First-principles data

Formula; Space group; Functional; Remark; Maximum zone-center phonon frequency (no LO-TO splitting) [cm-1]
IrInO4; P2/c; GGA-PBEsol; without LO-TO splitting; 735
I3RbZn; C2/m, monoclinic; GGA-PBEsol; without LO-TO splitting; 201
Br4Cu2KLi; I222, orthorhombic; PET-MAD-S 1.6 (machine-learned potential); without LO-TO splitting; 308
ZrPd3; I4/mmm; LDA; without LO-TO splitting; 197
Fe2Pt3; Fdd2, orthorhombic; PET-OMat-S (machine-learned potential); without LO-TO splitting; 221
MoN2Zr; Pnma, orthorhombic; PET-MAD-S 1.6 (machine-learned potential); without LO-TO splitting; 660
AuTiZr2; P4/mmm, tetragonal; PET-OMAD-S (machine-learned potential); without LO-TO splitting; 239
CuMgSb; P63mc, hexagonal; GGA-PBEsol; without LO-TO splitting; 240